Calculations on the point defect Ge_Si× (site 1 of 6) in monoclinic Ge₅Si₃ (Cm, #8) (32-atom simulation cell) with BLYP yield a calculated electronic gap between occupied and empty levels of 0.000 eV. With rev-vdW-DF2, we obtain for the point defect Al_Sn in tetragonal SnSi₃ (P4̄m2, #115) (1/8 substitution) a calculated electronic gap between occupied and empty levels of 0.000 eV. Calculations on zinc-blende GaAs (F-43m) with DFT-PBE yield a calculated electronic gap between occupied and empty levels of 0.155 eV. With DFT-r2SCAN, we obtain for Ti substituting for Ga (site 4 of 5) in InGa5P5As (P3m1) (20% Ti) a calculated electronic gap between occupied and empty levels of 0.000 eV. With DFT (LDA), we obtain for the point defect Te_Mo× in orthorhombic WMoTe₄ (Pmma, #51) (24-atom simulation cell) a calculated electronic gap between occupied and empty levels of 0.000 eV. With GFN1-xTB (tight binding), we obtain for rhombohedral Ge₃Si (R3̄m, #166) (+1% biaxial strain in the (0001) plane ({111} of the parent cubic lattice)) a calculated electronic gap between occupied and empty levels of 0.070 eV. With DFT-PBEsol, we obtain for the point defect V_Ge× (site 2 of 2) in trigonal GeSi₂ (P3m1, #156) (24-atom simulation cell) a calculated electronic gap between occupied and empty levels of 0.000 eV. Calculations on the point defect Cu_Ni in CdI2-type NiO₂ (-0.5% biaxial strain in the (0001) plane, 1/9 doping) with DFT-HSE06 yield a calculated electronic gap between occupied and empty levels of 0.689 eV, a cell spin magnetic moment of 1 μ_B and a largest local spin magnetic moment μ_spin of 0.555 μ_B.